Computed values

According to DFT-r2SCAN, In₈Mg₃Sr₃ (No. 71) has an electrons per atom (filled shells, In 5s) of 1.3, a band centre from the Fermi level (filled shells, In 5s) of -5.73 eV, an electrons per atom (filled shells, In 5p) of 2.6 and a band centre from the Fermi level (filled shells, In 5p) of -2.56 eV.
According to DFT-r2SCAN, Au₂Ca₂Ba₃ (No. 12) has an electrons per atom (filled shells, Ba 5p) of 6.0, a band centre from the Fermi level (filled shells, Ba 5p) of -14.43 eV, an electrons per atom (filled shells, Au 5d) of 9.8 and a band centre from the Fermi level (filled shells, Au 5d) of -4.71 eV.
According to r²SCAN+U, Ni(VO)₂(PO₄)₂·4H₂O (No. 87) has an electrons per atom (filled shells, Ni 3d) of 8.2, a band centre from the valence band top (filled shells, Ni 3d) of -3.21 eV, an electrons per atom (filled shells, V 3d) of 3.0, a band centre from the valence band top (filled shells, V 3d) of -3.54 eV, an electrons per atom (filled shells, H 1s) of 0.4 and a band centre from the valence band top (filled shells, H 1s) of -8.11 eV.
At the r²SCAN+rVV10 level, Cs3PtP2 (C2/c) shows an electrons per atom (filled shells, Cs 5p) of 5.9, a band centre from the Fermi level (filled shells, Cs 5p) of -10.32 eV, an electrons per atom (filled shells, Pt 5d) of 9.2, a band centre from the Fermi level (filled shells, Pt 5d) of -2.78 eV, an electrons per atom (filled shells, P 3p) of 4.0 and a band centre from the Fermi level (filled shells, P 3p) of -2.94 eV.
According to r²SCAN+rVV10, Bi₂La₄O (No. 139) has an electrons per atom (filled shells, La 5d) of 2.1, a band centre from the Fermi level (filled shells, La 5d) of -1.96 eV, an electrons per atom (filled shells, La 4f) of 0.2, a band centre from the Fermi level (filled shells, La 4f) of -2.34 eV, an electrons per atom (filled shells, Bi 6s) of 1.6 and a band centre from the Fermi level (filled shells, Bi 6s) of -10.97 eV.
According to DFT-r2SCAN, AuTaZr₂ (No. 47) has an electrons per atom (filled shells, Zr 4d) of 3.1, a band centre from the Fermi level (filled shells, Zr 4d) of -1.86 eV, an electrons per atom (filled shells, Ta 5d) of 4.0, a band centre from the Fermi level (filled shells, Ta 5d) of -1.48 eV, an electrons per atom (filled shells, Au 5d) of 9.5 and a band centre from the Fermi level (filled shells, Au 5d) of -5.35 eV.
According to DFT-r2SCAN, Sc₂BaS₃ (No. 164) has an electrons per atom (filled shells, Ba 5p) of 6.0, a band centre from the Fermi level (filled shells, Ba 5p) of -14.38 eV, an electrons per atom (filled shells, Sc 3d) of 1.9, an electrons per atom (filled shells, S 3p) of 5.0 and a band centre from the Fermi level (filled shells, S 3p) of -4.87 eV.
At the DFT-r2SCAN level, SnZnMgO₄ (No. 74) shows an electrons per atom (filled shells, Zn 3d) of 10, a band centre from the valence band top (filled shells, Zn 3d) of -3.87 eV, an electrons per atom (filled shells, Sn 5s) of 0.7, a band centre from the valence band top (filled shells, Sn 5s) of -6.10 eV, an electrons per atom (filled shells, Sn 5p) of 0.9 and a band centre from the valence band top (filled shells, Sn 5p) of -3.60 eV.
At the DFT-r2SCAN level, Na2SnH2F8 (C2/m) shows an electrons per atom (filled shells, Sn 5s) of 0.5, a band centre from the valence band top (filled shells, Sn 5s) of -5.04 eV, an electrons per atom (filled shells, Sn 5p) of 0.7, a band centre from the valence band top (filled shells, Sn 5p) of -2.65 eV, an electrons per atom (filled shells, H 1s) of 0.3 and a band centre from the valence band top (filled shells, H 1s) of -5.11 eV.
According to DFT-r2SCAN, Pt4CuZnAl2 (R-3m) has an electrons per atom (filled shells, Al 3p) of 2.4 and a band centre from the Fermi level (filled shells, Al 3p) of -4.90 eV.
At the DFT-r2SCAN level, Rh₄TiHf₂As₄ (No. 6) shows an electrons per atom (filled shells, As 4s) of 1.5, a band centre from the Fermi level (filled shells, As 4s) of -12.17 eV, an electrons per atom (filled shells, As 4p) of 3.6 and a band centre from the Fermi level (filled shells, As 4p) of -4.42 eV.
At the DFT-r2SCAN level, Sn₃InAu₄Ba₂ (No. 115) shows an electrons per atom (filled shells, In 5p) of 2.3, a band centre from the Fermi level (filled shells, In 5p) of -2.93 eV, an electrons per atom (filled shells, Sn 5s) of 1.6, a band centre from the Fermi level (filled shells, Sn 5s) of -7.31 eV, an electrons per atom (filled shells, Sn 5p) of 3.2 and a band centre from the Fermi level (filled shells, Sn 5p) of -2.76 eV.
At the DFT-r2SCAN level, SnPt₆Ba₂Si (No. 12) shows an electrons per atom (filled shells, Ba 5p) of 6.0, a band centre from the Fermi level (filled shells, Ba 5p) of -13.32 eV, an electrons per atom (filled shells, Pt 5d) of 9.2, a band centre from the Fermi level (filled shells, Pt 5d) of -3.12 eV, an electrons per atom (filled shells, Sn 5s) of 1.4 and a band centre from the Fermi level (filled shells, Sn 5s) of -8.31 eV.
At the DFT-r2SCAN level, Zn₂Cu₂La₃Si₄ (No. 71) shows an electrons per atom (filled shells, Zn 3d) of 9.9, a band centre from the Fermi level (filled shells, Zn 3d) of -7.87 eV, an electrons per atom (filled shells, Si 3p) of 3.3 and a band centre from the Fermi level (filled shells, Si 3p) of -2.79 eV.
According to DFT-r2SCAN, V₂BiRb₃O₈ (No. 164) has an electrons per atom (filled shells, V 3d) of 3.0, a band centre from the valence band top (filled shells, V 3d) of -2.78 eV, an electrons per atom (filled shells, O 2p) of 4.9 and a band centre from the valence band top (filled shells, O 2p) of -1.77 eV.
At the DFT-r2SCAN level, PrPbO₂Cl (No. 11) shows an electrons per atom (filled shells, Pb 6s) of 1.8, a band centre from the valence band top (filled shells, Pb 6s) of -5.63 eV, an electrons per atom (filled shells, Pb 6p) of 1.1, a band centre from the valence band top (filled shells, Pb 6p) of -2.29 eV, an electrons per atom (filled shells, Pr 5d) of 1.3 and a band centre from the valence band top (filled shells, Pr 5d) of -2.81 eV.